Calculated properties

AsH3 on clean Mo(110), molecular adsorption, coverage 0.89 nm⁻² by rev-vdW-DF2 (remark: at best metastable, as a reacted form is lower in r2SCAN+rVV10) → shortest bond from adsorbate As to surface Mo 2.60 Å